Calculations on the etch step (*O)SiF3 + CF3(g) → *O• + SiF3(CF3)(g) (CF3• breaking the last Si-O back bond, from the Si side; once the site has reacted with 1 HF) on amorphous SiO2 with 4.1 F/nm² (at a site where one Si atom starts bonded to F at 1.56, F at 1.56, F at 1.57, O at 1.60 Å, 1.45 nm² cell) with rev-vdW-DF2//r2SCAN+rVV10 (remark: not checked against measurements; one patch of a glass that a learned potential made; one site of one small amorphous model; the surface is metastable, as it has a lower form) yield an energy of adsorption before the reaction step (negative if bound) of -0.27 eV, a net reaction energy including product desorption, relative to the separated reactants of 2.41 eV, an energy change from the separated reactants to the products as adsorbed, desorption not included of 2.24 eV and an E_des(product) of 0.17 eV.